First-principles data

an adlayer of CHC on Pt(111) (1.29 nm² cell) was studied in rev-vdW-DF2, where its average formation energy per adsorbate with respect to CH4 and H2 gases, 0.8 adsorbates/nm² equals 2.92 eV.